Computed values

(Y, F) co-substituted perovskite SrTiO3 (1 Y on Ti sites and 1 F on O sites per 8 formula units), lowest-energy configuration found, zero stress, space group P1, pseudocubic axes with a ≤ b ≤ c by LDA (remark: the same calculation in r2SCAN+rVV10 missed its lab check; the cell is polar, so this may be a frozen ferroelectric's response; omits the quantum motion that keeps real SrTiO3 non-polar) → Δε_soft/ε_ion along c 0.22